Simulation summary

r²SCAN gives Co₃LaO₆ in Cmcm, No. 63 a net magnetization of 0.0 μB/atom.

r2SCAN+rVV10 predicts that CsF₆OW in Cm, No. 8 has a net magnetization of 0.0 μB/atom.

r²SCAN predicts that Sb₁₂Sn₅Zn₆ in I4̄3m, No. 217 has a net magnetization of 0.0 μB/atom.

HSE predicts that AsGeP in Pbam, No. 55 has a net magnetization of 0.0 μB/atom.

r²SCAN predicts that CeO₁₂V₄ in P4/nbm, No. 125 has a net magnetization of 0.0 μB/atom.

HSE gives Ga3Mo4Se11 in P321 a net magnetization of 0.0 μB/atom.

r²SCAN predicts that monoclinic barium bismuth oxide in C2/m, No. 12 has a net magnetization of 0.0 μB/atom.

r2SCAN+rVV10 predicts that AlAs₂Ga₃Li₂Te₄ in Cm, No. 8 has a net magnetization of 0.0 μB/atom.

r²SCAN gives LaOS in Cmce, No. 64 a net magnetization of 0.0 μB/atom.

r2SCAN+U predicts that Ba2U3O11 in Cm has a net magnetization of 0.0 μB/atom.

r2SCAN+rVV10 gives N₂TaTi in P6₃/mmc, No. 194 (remark: the magnetic order is undecided) a net magnetization of 0.1 μB/atom.

r²SCAN predicts that As₂Cd₂In₂MgSSe₂ in Imm2, No. 44 has a net magnetization of 0.0 μB/atom.